1. triclinic B2S3 (#1), start: HSE06: G₀W₀@HSE06 minimum direct G0W0 band gap (HSE06 starting point) 5.57 eV, Eg^dir − Eg (HSE06+G0W0) 0.00 eV
2. K8Pb2O7(O2) (P1): G₀W₀@HSE06 minimum direct G0W0 band gap (HSE06 starting point) 4.39 eV, Eg^dir − Eg (HSE06+G0W0) 0.08 eV
3. hexagonal Mo3NaSe3 (#176), start: HSE06: G₀W₀@HSE06 minimum direct G0W0 band gap (HSE06 starting point) 0.47 eV, Eg^dir − Eg (HSE06+G0W0) 0.07 eV
4. orthorhombic ZnMg2O3 (#36): G₀W₀@HSE06 minimum direct G0W0 band gap (HSE06 starting point) 5.78 eV, Eg^dir − Eg (HSE06+G0W0) 0.00 eV
5. B3NO6 (P1), start: HSE06: G₀W₀@HSE06 minimum direct G0W0 band gap (HSE06 starting point) 5.98 eV, Eg^dir − Eg (HSE06+G0W0) 0.02 eV
6. monoclinic PbMgCd4O8H6F4 (#6): G₀W₀@HSE06 minimum direct G0W0 band gap (HSE06 starting point) 3.44 eV, Eg^dir − Eg (HSE06+G0W0) 0.03 eV
7. orthorhombic BiAgTlF6 (#65): G₀W₀@HSE06 minimum direct G0W0 band gap (HSE06 starting point) 4.54 eV, Eg^dir − Eg (HSE06+G0W0) 0.31 eV
8. monoclinic Ga2Mg2AgNOF12 (#8): G₀W₀@HSE06 minimum direct G0W0 band gap (HSE06 starting point) 6.45 eV, Eg^dir − Eg (HSE06+G0W0) 0.00 eV
9. AgBiF4 (I41/amd): G₀W₀@HSE06 minimum direct G0W0 band gap (HSE06 starting point) 6.59 eV, Eg^dir − Eg (HSE06+G0W0) 0.12 eV
10. tetragonal CdNa4OF4 (#84): G₀W₀@HSE06 minimum direct G0W0 band gap (HSE06 starting point) 5.64 eV, Eg^dir − Eg (HSE06+G0W0) 0.65 eV
11. tetragonal ZnTe (#136): G₀W₀@HSE06 minimum direct G0W0 band gap (HSE06 starting point) 2.89 eV, Eg^dir − Eg (HSE06+G0W0) 0.00 eV; vs experiment: ZnTe (sphalerite, F-43m): band gap 2.25 eV (at Γ)
12. monoclinic MoCs8As14S4 (#5), start: HSE06: G₀W₀@HSE06 minimum direct G0W0 band gap (HSE06 starting point) 1.53 eV, Eg^dir − Eg (HSE06+G0W0) 0.00 eV
13. monoclinic BiTlKF6 (#14), start: HSE06: G₀W₀@HSE06 minimum direct G0W0 band gap (HSE06 starting point) 5.06 eV, Eg^dir − Eg (HSE06+G0W0) 0.04 eV
14. Li2Ba2O3 (I4/mmm): G₀W₀@HSE06 minimum direct G0W0 band gap (HSE06 starting point) 4.65 eV, Eg^dir − Eg (HSE06+G0W0) 0.24 eV
15. triclinic WO3 (#2): G₀W₀@HSE06 minimum direct G0W0 band gap (HSE06 starting point) 3.50 eV, Eg^dir − Eg (HSE06+G0W0) 0.00 eV; vs experiment: band gap 2.6 eV (δ (triclinic), before transition to ε phase near -40 C)
16. SiAs9 (C2/m), start: HSE06: G₀W₀@HSE06 minimum direct G0W0 band gap (HSE06 starting point) 2.60 eV, Eg^dir − Eg (HSE06+G0W0) 0.03 eV